{"formula": "amorphous indium zinc oxide with an atomic In:Zn ratio of 5:1", "case": "O atom (bonded to 3 In at 2.05 to 2.08 Å), melt-quench model no. 1, without defects", "xc": "r2SCAN meta-GGA", "remark": "such values missed their lab check; a learned potential made the glass", "nuclear quadrupole coupling constant C_Q of ¹⁷O [MHz]": 6.19, "EFG asymmetry parameter η": 0.29}
{"formula": "amorphous In-Ga-Zn oxide (In:Ga:Zn = 5:1:6)", "case": "O atom (bonded to 1 In and 3 Zn; 3.40 Å from the defect) at an O vacancy holding one H (charge -1; as H on metal; the missing O was bonded to 1 In, 1 Ga and 2 Zn; nearest metals Zn at 1.9 Å, Ga at 1.9 Å, In at 2.2 Å, Zn at 2.3 Å and Zn at 3.4 Å)", "xc": "LAK on r2SCAN geometries", "remark": "such values missed their lab check; a learned potential made the glass; it may ionize in a larger cell; metals trap two of the electrons, and in HSE06 such forms are almost never as stable as charge +1", "nuclear quadrupole coupling constant C_Q of ¹⁷O [MHz]": -4.87}
{"formula": "low-density a-InGaZnO₄ model with ρ = 5.53 g·cm⁻³", "case": "O atom (bonded to 1 In and 3 Zn; 3.95 Å from the defect) at interstitial H (charge -1; as a hydroxyl; nearest metals Zn at 2.4 Å, Zn at 2.4 Å, Ga at 2.5 Å, In at 2.9 Å and Ga at 2.9 Å)", "xc": "r2SCAN meta-GGA", "remark": "such values missed their lab check; a learned potential made the glass; metals trap two of the electrons, and in HSE06 such forms are almost never as stable as charge +1; includes a lasting rearrangement of the glass; the sign means little, as η is near 1", "nuclear quadrupole coupling constant C_Q of ¹⁷O [MHz]": 2.33, "EFG asymmetry parameter η": 1}
{"formula": "amorphous Ga-Zn oxide (Ga:Zn = 2:1)", "case": "O atom (bonded to 3 Ga at 1.85 to 2.01 Å), defect-free, quenched sample 1", "xc": "r2SCAN meta-GGA", "remark": "such values missed their lab check; a learned potential made the glass", "nuclear quadrupole coupling constant C_Q of ¹⁷O [MHz]": 4.82, "EFG asymmetry parameter η": 0.76}
{"formula": "amorphous In-Ga-Zn-O (In:Ga:Zn = 4:1:1)", "case": "O atom (bonded to 2 In and 1 Ga; 2.77 Å from the defect) at an O vacancy holding one H (charge +1; as H on metal; the missing O was bonded to 3 In and 1 Ga; nearest metals In at 2.2 Å, In at 2.3 Å, Zn at 2.8 Å, In at 2.8 Å and Ga at 3.3 Å)", "xc": "LAK on r2SCAN geometries", "remark": "such values missed their lab check; a learned potential made the glass", "nuclear quadrupole coupling constant C_Q of ¹⁷O [MHz]": 4.66}
{"formula": "amorphous indium gallium oxide with an atomic In:Ga ratio of 1:1", "case": "O atom (bonded to 4 In at 2.09 to 2.31 Å), melt-quench model no. 3, without defects", "xc": "r2SCAN meta-GGA", "remark": "such values missed their lab check; a learned potential made the glass; the sign means little, as η is near 1", "nuclear quadrupole coupling constant C_Q of ¹⁷O [MHz]": 3.07, "EFG asymmetry parameter η": 0.93}
{"formula": "amorphous indium gallium oxide with an atomic In:Ga ratio of 3:1", "case": "O atom (bonded to 4 In; 3.49 Å from the defect) at interstitial H (charge +1; as a hydroxyl; nearest metals Ga at 2.4 Å, In at 2.5 Å, Ga at 2.5 Å, In at 2.5 Å and In at 2.6 Å)", "xc": "LAK on r2SCAN geometries", "remark": "such values missed their lab check; a learned potential made the glass; the structure isn't a minimum in HSE06", "nuclear quadrupole coupling constant C_Q of ¹⁷O [MHz]": 1.73}
{"formula": "amorphous In-Ga-Zn-O (In:Ga:Zn = 10:1:1)", "case": "O atom (bonded to 3 In and 1 Ga; 3.37 Å from the defect) at an O vacancy holding one H (charge -1; as H on metal; the missing O was bonded to 3 In and 1 Zn; nearest metals In at 1.7 Å, In at 2.0 Å, In at 2.3 Å, In at 3.5 Å and In at 3.9 Å)", "xc": "r2SCAN meta-GGA", "remark": "such values missed their lab check; a learned potential made the glass; it may ionize in a larger cell; metals trap two of the electrons, and in HSE06 such forms are almost never as stable as charge +1", "nuclear quadrupole coupling constant C_Q of ¹⁷O [MHz]": 3.79, "EFG asymmetry parameter η": 0.26}
{"formula": "amorphous In-Ga-Zn-O (In:Ga:Zn = 3:1:2)", "case": "O atom (bonded to 4 Zn; 3.43 Å from the defect) at an O vacancy (charge 0; the missing O was bonded to 2 In and 2 Zn; nearest metals Zn at 1.7 Å, In at 2.0 Å, Zn at 2.3 Å, In at 2.5 Å and In at 3.2 Å)", "xc": "r2SCAN meta-GGA", "remark": "such values missed their lab check; a learned potential made the glass; it may ionize in a larger cell", "nuclear quadrupole coupling constant C_Q of ¹⁷O [MHz]": -2.44, "EFG asymmetry parameter η": 0.86}
{"formula": "amorphous In-Ga-Zn-O (In:Ga:Zn = 2:1:1)", "case": "O atom (bonded to 2 In and 2 Zn; 3.89 Å from the defect) at an O vacancy (charge +2; the missing O was bonded to 2 In and 1 Ga; nearest metals In at 2.2 Å, Ga at 2.7 Å, Zn at 2.7 Å, In at 2.7 Å and Zn at 3.0 Å)", "xc": "r2SCAN meta-GGA", "remark": "such values missed their lab check; a learned potential made the glass; the sign means little, as η is near 1", "nuclear quadrupole coupling constant C_Q of ¹⁷O [MHz]": -3.59, "EFG asymmetry parameter η": 0.90}
{"formula": "amorphous Ga₂O₃", "case": "O atom (bonded to 3 Ga; 2.42 Å from the defect) at an O vacancy holding one H (charge -1; as H on metal; the missing O was bonded to 3 Ga; nearest metals Ga at 1.7 Å, Ga at 1.8 Å, Ga at 2.5 Å, Ga at 3.0 Å and Ga at 3.7 Å)", "xc": "r2SCAN meta-GGA", "remark": "such values missed their lab check; a learned potential made the glass; metals trap two of the electrons, and in HSE06 such forms are almost never as stable as charge +1", "nuclear quadrupole coupling constant C_Q of ¹⁷O [MHz]": 6.07, "EFG asymmetry parameter η": 0.67}
{"formula": "amorphous In-Ga-Zn oxide (In:Ga:Zn = 2:1:2)", "case": "O atom (bonded to 2 In and 2 Zn; 3.27 Å from the defect) at an O vacancy holding two H (charge +2; as one H on metal and a hydroxyl; the missing O was bonded to 1 In, 1 Ga and 2 Zn; nearest metals Zn at 1.8 Å, Zn at 2.0 Å, Ga at 2.2 Å, In at 2.9 Å and Zn at 3.3 Å)", "xc": "r2SCAN meta-GGA", "remark": "such values missed their lab check; a learned potential made the glass", "nuclear quadrupole coupling constant C_Q of ¹⁷O [MHz]": -2.77, "EFG asymmetry parameter η": 0.54}
{"formula": "amorphous In-Ga-Zn-O (In:Ga:Zn = 1:1:4)", "case": "O atom (bonded to 4 Zn; 3.17 Å from the defect) at an O vacancy holding two H (charge +2; as one H on metal and a hydroxyl; the missing O was bonded to 2 Ga and 1 Zn; nearest metals Ga at 1.8 Å, Zn at 1.9 Å, Ga at 2.0 Å, Ga at 3.2 Å and Ga at 3.4 Å)", "xc": "LAK on r2SCAN geometries", "remark": "such values missed their lab check; a learned potential made the glass", "nuclear quadrupole coupling constant C_Q of ¹⁷O [MHz]": -2.56}
{"formula": "amorphous In-Ga-Zn-O (In:Ga:Zn = 3:2:1)", "case": "O atom (of a hydroxyl; neighbours Zn at 2.06 Å (which has 5 O), Ga at 2.11 Å (5 O), In at 2.49 Å (6 O); H at 0.970 Å; 0.97 Å from the defect) at interstitial H (charge -1; as a hydroxyl; nearest metals Zn at 2.5 Å, Ga at 2.5 Å, In at 2.7 Å, In at 2.8 Å and Ga at 3.0 Å)", "xc": "HSE06 on r2SCAN geometries", "remark": "such values missed their lab check; a learned potential made the glass; metals trap two of the electrons, and in HSE06 such forms are almost never as stable as charge +1", "nuclear quadrupole coupling constant C_Q of ¹⁷O [MHz]": -6.11, "EFG asymmetry parameter η": 0.55}
{"formula": "amorphous gallium zinc oxide with an atomic Ga:Zn ratio of 1:2", "case": "O atom (bonded to 1 Ga and 2 Zn at 1.85 to 1.98 Å), melt-quench model no. 2, without defects", "xc": "LAK on r2SCAN geometries", "remark": "such values missed their lab check; a learned potential made the glass", "nuclear quadrupole coupling constant C_Q of ¹⁷O [MHz]": 4.48}
{"formula": "amorphous In-Ga-Zn-O (In:Ga:Zn = 5:1:3)", "case": "O atom (bonded to 2 In, 1 Ga and 1 Zn; 3.90 Å from the defect) at an O vacancy (charge +2; the missing O was bonded to 3 In and 1 Zn; nearest metals In at 2.3 Å, In at 2.3 Å, Zn at 2.6 Å, In at 2.6 Å and In at 3.7 Å)", "xc": "r2SCAN meta-GGA", "remark": "such values missed their lab check; a learned potential made the glass", "nuclear quadrupole coupling constant C_Q of ¹⁷O [MHz]": -2.81, "EFG asymmetry parameter η": 0.33}
{"formula": "amorphous gallium zinc oxide with an atomic Ga:Zn ratio of 1:5", "case": "O atom (bonded to 5 Zn; 2.91 Å from the defect) at an O vacancy (charge +2; the missing O was bonded to 4 Zn; nearest metals Zn at 2.1 Å, Zn at 2.3 Å, Zn at 2.3 Å, Zn at 2.4 Å and Zn at 2.9 Å)", "xc": "HSE06 on r2SCAN geometries", "remark": "such values missed their lab check; a learned potential made the glass", "nuclear quadrupole coupling constant C_Q of ¹⁷O [MHz]": 2.63}
{"formula": "amorphous In-Ga-Zn-O (In:Ga:Zn = 4:2:3)", "case": "O atom (bonded to 2 In and 1 Ga; 4.00 Å from the defect) at interstitial H (charge -1; as H on metal; nearest metals Zn at 1.8 Å, In at 1.9 Å, Zn at 3.0 Å, Zn at 3.1 Å and In at 3.2 Å)", "xc": "r2SCAN meta-GGA", "remark": "such values missed their lab check; a learned potential made the glass; usually not the lowest form at this charge", "nuclear quadrupole coupling constant C_Q of ¹⁷O [MHz]": 3.65, "EFG asymmetry parameter η": 0.28}
{"formula": "amorphous indium zinc oxide with an atomic In:Zn ratio of 1:1", "case": "O atom (bonded to 3 In and 1 Zn; 3.24 Å from the defect) at an O vacancy (charge 0; the missing O was bonded to 1 In and 3 Zn; nearest metals Zn at 1.5 Å, Zn at 1.7 Å, Zn at 1.7 Å, Zn at 2.7 Å and In at 3.0 Å)", "xc": "LAK on r2SCAN geometries", "remark": "such values missed their lab check; a learned potential made the glass; it may ionize in a larger cell; includes a lasting rearrangement of the glass", "nuclear quadrupole coupling constant C_Q of ¹⁷O [MHz]": -2.42}
{"formula": "amorphous In-Ga-Zn-O (In:Ga:Zn = 2:3:1)", "case": "O atom (bonded to 2 Ga and 1 Zn at 1.83 to 2.06 Å), melt-quench model no. 1, without defects", "xc": "LAK on r2SCAN geometries", "remark": "such values missed their lab check; a learned potential made the glass", "nuclear quadrupole coupling constant C_Q of ¹⁷O [MHz]": 5.11}
{"formula": "amorphous In-Ga-Zn oxide (In:Ga:Zn = 1:3:2)", "case": "O atom (bonded to 1 In and 2 Ga at 1.82 to 2.12 Å), defect-free, quenched sample 1", "xc": "LAK on r2SCAN geometries", "remark": "such values missed their lab check; a learned potential made the glass", "nuclear quadrupole coupling constant C_Q of ¹⁷O [MHz]": 3.99}
{"formula": "amorphous indium gallium oxide with an atomic In:Ga ratio of 1:5", "case": "O atom (bonded to 3 Ga; 3.74 Å from the defect) at interstitial H (charge +1; as a hydroxyl; nearest metals Ga at 2.5 Å, Ga at 2.5 Å, Ga at 2.7 Å, Ga at 2.8 Å and Ga at 3.1 Å)", "xc": "HSE06 on r2SCAN geometries", "remark": "such values missed their lab check; a learned potential made the glass", "nuclear quadrupole coupling constant C_Q of ¹⁷O [MHz]": 5.99}
{"formula": "amorphous In-Ga-Zn oxide (In:Ga:Zn = 2:2:1)", "case": "O atom (bonded to 2 In and 1 Ga at 1.84 to 2.17 Å), defect-free, quenched sample 4", "xc": "r2SCAN with semicore states", "remark": "such values missed their lab check; a learned potential made the glass", "nuclear quadrupole coupling constant C_Q of ¹⁷O [MHz]": 4.39}
{"formula": "amorphous indium zinc oxide with an atomic In:Zn ratio of 2:1", "case": "O atom (bonded to 3 In; 1.96 Å from the defect) at an O vacancy (charge +2; the missing O was bonded to 3 In; nearest metals In at 2.2 Å, In at 2.2 Å, In at 2.8 Å, In at 3.3 Å and In at 3.6 Å)", "xc": "r2SCAN meta-GGA", "remark": "such values missed their lab check; a learned potential made the glass; includes a lasting rearrangement of the glass", "nuclear quadrupole coupling constant C_Q of ¹⁷O [MHz]": 5.77, "EFG asymmetry parameter η": 0.84}
{"formula": "amorphous indium zinc oxide with an atomic In:Zn ratio of 1:2", "case": "O atom (bonded to 2 In and 1 Zn; to 2 In and 2 Zn without the defect; 2.85 Å from the defect) at an O vacancy (charge +2; the missing O was bonded to 4 In; nearest metals In at 2.4 Å, In at 2.4 Å, In at 2.5 Å, In at 2.7 Å and Zn at 3.0 Å)", "xc": "r2SCAN meta-GGA", "remark": "such values missed their lab check; a learned potential made the glass; the structure isn't a minimum in HSE06; the sign means little, as η is near 1", "nuclear quadrupole coupling constant C_Q of ¹⁷O [MHz]": -4.80, "EFG asymmetry parameter η": 0.99}
{"formula": "amorphous Ga-Zn oxide (Ga:Zn = 1:1)", "case": "O atom (bonded to 1 Ga and 3 Zn; to 1 Ga and 2 Zn without the defect; 3.22 Å from the defect) at an O vacancy holding two H (charge +2; as one H on metal and a hydroxyl; the missing O was bonded to 2 Ga and 2 Zn; nearest metals Ga at 1.8 Å, Zn at 2.6 Å, Zn at 2.9 Å, Ga at 3.0 Å and Zn at 3.1 Å)", "xc": "HSE06 on r2SCAN geometries", "remark": "such values missed their lab check; a learned potential made the glass; the sign means little, as η is near 1", "nuclear quadrupole coupling constant C_Q of ¹⁷O [MHz]": 3.00}